Simulation summary

compound	space group	system	experiment	theory	remark	calculated band gap [eV]
tetragonal MgPb$_3$S$_2$SeTe	I4mm	+1.6% [110] uniaxial strain, lateral dimensions fixed	-	r2SCAN0	-	2.07
CsMnFeO6	P-31c	-	-	HSE06	not the ground state	0.57
rhombohedral As$_{10}$Te$_3$	R-3m	at p = 1.5 GPa	-	LDA	-	0.00
hexagonal Al	P6/mmm	-	Al (phase not stated): band gap = 0 eV (a metal, no gap)	HSE06	-	0.00